First-principles data

Formula & Symmetry & Case & Functional & Result \\
\hline
Sc2YN3 & Cmcm & - & r2SCAN & heat of formation -2.1 eV/atom \\
SnCdCuAgSeS$_{3}$ & #1 & -3% biaxial strain in the (010) plane & PBEsol & V/N 22 Å³ per atom \\